Computed values

Within DFT-r2SCAN, the neutral hydrogen interstitial in W5Mo2C7 [Cm] (supercell of 42 atoms) is found to have a maximum atomic displacement in the host lattice of 0.067 Å.

Neutral interstitial germanium in simple cubic germanium [Pm-3m] (supercell of 32 atoms) was studied in DFT-r2SCAN, where its maximum atomic displacement in the host lattice equals 0.323 Å.